Calculated properties

## rhombohedral perovskite LaAlO3, Al-site vacancy next to an interstitial H atom (V_{Al}–H_{i})
r2SCAN meta-GGA results
remark: the host may rearrange around v_Al–H_i(+1); the host may rearrange around v_Al–H_i(0)
(+1/0) defect level above the top of the valence band: 0.14 eV

## SrS3 (space group P-42_1m), (001) face, 2 S termination above S
r2SCAN meta-GGA results
surface energy: 0.42 J/m2